Compound & Symmetry & Theory & Lattice parameter a [angstrom] \\
\hline
Ca$_4$Rh$_3$H$_{12}$ & Im$\bar{3}$m, #229 & r2SCAN meta-GGA & 7.253 \\